Task: estimate the GGA-PBEsol result for neutral H in an interstitial position in CrV6Ge (space group Pm-3, No. 200) (32-atom simulation cell, with respect to the elemental phases).
Answer: formation energy -0.31 eV

Q: What does BEEF-vdW give for a neutral W-on-Ti antisite defect (14-fold site) in WTi3 (space group Cmcm, No. 63) (supercell size: 32 atoms, chemical potential limit: W-rich) (remark: doubtful: it includes the strain energy of another functional's geometry)?
A: The formation energy is 0.24 eV.

Task: estimate the r²SCAN+SOC result for a neutral Al vacancy (next to 5 Al, 4 Rh, 4 Ru and 1 Ta) in Al2RhRu2Ta (space group P4mm, No. 99) (48-atom simulation cell, with respect to the elemental phases) (remark: doubtful: it includes the strain energy of another functional's geometry).
Answer: formation energy 3.88 eV

Q: What does SCAN give for a neutral Pt vacancy (site 1 of 2) in ordered Hf0.5Ti0.5PtSe4 (space group P2/m, No. 10) (24-atom simulation cell, with respect to the elemental phases) (remark: doubtful: it includes the strain energy of another functional's geometry)?
A: The formation energy is 3.91 eV.

Q: What does r²SCAN+SOC give for a neutral Ta-on-Mo antisite defect (site 5 of 5) in Mo14WTa (space group P4/mmm, No. 123) (32-atom simulation cell, with respect to the elemental phases) (remark: doubtful: it includes the strain energy of another functional's geometry)?
A: The formation energy is -0.43 eV.

Task: estimate the GGA-PBEsol result for a neutral Pt vacancy in AlPtCoTi (space group I-4m2, No. 119) (32-atom simulation cell, with respect to the elemental phases).
Answer: formation energy 2.83 eV

Task: estimate the HSE result for a neutral O vacancy (next to 1 V) in W2NbVO10 (space group P4mm, No. 99) (28-atom simulation cell, with respect to the elemental phases) (remark: doubtful: it includes the strain energy of another functional's geometry).
Answer: formation energy 2.87 eV

Q: What does r²SCAN give for a neutral N vacancy (next to 2 Hf, 2 Ti and 2 Zr) in Hf3ZrTi2N6 (space group P1) (36-atom cell, from the pure elements)?
A: The formation energy is 3.44 eV.